First-principles data

crystal & system & method & remark & maximum total electron-impact ionization cross section [Å²] & electron impact energy at maximum σ$_{ion}$ [eV] \\
\hline
gaseous ZrCpBr2 & name: dibromo(cyclopentadienyl)zirconium & binary-encounter-Bethe (BEB) theory on Hartree-Fock orbitals with an ωB97M-V threshold & not checked against measurements; Hartree-Fock's electronic state may differ from DFT's & 22.5 & 68 \\
gaseous SnClI2 & name: chlorodiiodotin & binary-encounter-Bethe (BEB) theory on Hartree-Fock orbitals with an ωB97M-V threshold & not checked against measurements & 16.9 & 56 \\